{"formula": "V15Ru", "sg": "Pm-3m", "case": "neutral V vacancy (site 2 of 4), 32-atom cell", "xc": "HSE06", "mean density of states in a window of roughly ±0.4 eV centred on EF [states/eV per atom]": 1.033}